[r2SCAN+rVV10] clean W(110), (cyclopentadienyl)tris(dimethylamido)hafnium adsorbed on a full inhibitor layer of butyl(dimethylamino)dimethylsilane (bound by SiMe2(nBu)(NMe2) → SiC8H20N* + ½ H2; 2.0 per nm²), less one molecule per cell,, 1.48 nm² supercell (remark: it binds more strongly between the inhibitors): minimum interatomic distance between H of the adsorbed molecule and W of the substrate surface = 3.07 angstrom, Δz of the precursor's Hf from the undisturbed layer's top heavy atom, positive above it = 1.4 angstrom, sum of the Bader net atomic charges over the adsorbed molecule = -0.03 e